Simulation summary

When ordered LiSe$_{0.5}$S$_{0.5}$ in P6$_3$mc, #186 is calculated with DFT (PBEsol), the E$_f$ is -0.92 eV atom⁻¹.
We ran DFT (PBEsol) on InAl2Sb2As in P3m1 and found that its lattice constant a is 4.346 Å and its lattice constant c is 10.60 Å.
When Ni$_8$SnGeSi$_6$ in Amm2, #38 is calculated with DFT (r2SCAN), the electronic DOS in a window of about ±0.4 eV centered on the Fermi energy is 0.295 states/eV per atom and the mixing energy relative to Ni$_4$GeSi$_3$ and Ni$_4$SnSi$_3$ in the Pmm2 structure is 4.390 meV atom⁻¹.
When a free-standing 2D crystal of CuSnO$_2$ in P4mm, #99 (1 layer) is calculated with r2SCAN+D3(BJ), the E$_f$ is -0.86 eV atom⁻¹.
We ran MACE-MPA-0 (machine-learned potential) on a neutral vacant gallium site in ordered Ga$_{0.5}$Al$_{1.5}$O$_3$ in R3, #146 (40-atom cell, from the pure elements) and found that its E$_f$ is 8.76 eV.
We ran PBE+D3(BJ) on a tantalum atom occupying a tin lattice site in SnSSe in P-3m1, #164 (12.5% Ta) (remark: doubtful: the moment doesn't fit the electron count, so bands are partly filled on this k-mesh) and found that its total spin magnetic moment of the cell is 0.555 Bohr magnetons and its maximum atom-resolved spin moment is 0.152 Bohr magnetons.
We ran DFT (r2SCAN) on a neutral vacant nitrogen site (site 3 of 3) in Hf$_4$Zr$_2$C$_3$N$_3$ in Cm, #8 (24-atom cell) and found that its electronic DOS in a window of about ±0.4 eV centered on the Fermi energy is 0.226 states/eV per atom.
We ran HSE03 on InGaAlP$_3$(11-20) in P3m1, #156 (5.9 Å film) and found that its theoretical electronic band gap is 0.99 eV.